Formula & Symmetry & Theory & Result \\
\hline
CaIrTeO$_6$ & P$\bar{3}$1c & HSE06 & theoretical lowest direct bandgap 1.76 eV \\
RbU(BO$_3$)$_2$ & R$\bar{3}$ & HSE06 & theoretical lowest direct bandgap 4.03 eV \\
Rb$_3$BO$_3$ & P2$_1$/c & HSE06 & theoretical lowest direct bandgap 4.18 eV; bandgap calculated with spin–orbit coupling (SOC) 4.18 eV \\
Rb$_2$BaIrO$_5$ & Immm & HSE06 & theoretical lowest direct bandgap 2.02 eV \\